Within r2SCAN ΔSCF, an O atom (neighbours Ga at 1.88 Å (which has 4 O), Ga at 2.02 Å (5 O), In at 2.17 Å (6 O)) in amorphous In-Ga-Zn-O (In:Ga:Zn = 1:3:2) (quenched, defect-free, sample ID 3) (remark: not checked against measurements; a learned potential made the glass) is found to have an O 1s binding energy relative to the average for oxygen in the defect-free film of -0.29 eV.
An O atom (in a molecule with no bond to the surface; bonded to C and Si; one of 3 alike) of intact adsorbed SiPh(OMe)3 on amorphous SiO2 surface at a coverage of 4.1 Si-CH3 groups per nm² (surface coverage 0.69 nm⁻²) was studied in r2SCAN ΔSCF on r2SCAN+rVV10 geometries (remark: not checked against measurements; one small patch, and a learned potential made the glass), where its core-level O 1s binding-energy shift (relative to O bonded to C and Si in gaseous SiPh(OMe)3) equals -0.79 eV, its initial-state part of the O 1s shift (relative to O bonded to C and Si in gaseous SiPh(OMe)3) equals -0.09 eV and its final-state (screening) part of the O 1s shift (relative to O bonded to C and Si in gaseous SiPh(OMe)3) equals -0.70 eV.
An O atom (bonded to 2 Zr at 2.04 to 2.16 Å and 1 Hf at 2.07 Å; 2.4 Å from the defect's centre; 2.9 Å into the orthorhombic Hf0.5Zr0.5O2 from the interface) at an O vacancy (charge 0; 1.8 Å into the orthorhombic Hf0.5Zr0.5O2 from the interface) in a stack of (100)-oriented orthorhombic Hf0.5Zr0.5O2 on amorphous SiO2 was studied in HSE06 ΔSCF (remark: atoms' shifts narrowly missed their lab check; one small model of the interface; the alloy is an ordered stand-in), where its core-level O 1s binding-energy shift (relative to the mean line inside the orthorhombic Hf0.5Zr0.5O2 without the defect) equals -0.35 eV.
An O atom (neighbours Zn at 1.93 Å (which has 5 O), Zn at 1.98 Å (4 O), Zn at 2.01 Å (4 O), In at 2.25 Å (6 O)) in amorphous In-Zn-O with In:Zn = 1:1 (quenched, defect-free, sample ID 3) was studied in LAK ΔSCF on r2SCAN geometries (remark: not checked against measurements; a learned potential made the glass), where its O 1s binding energy relative to the average for oxygen in the defect-free film equals -0.13 eV.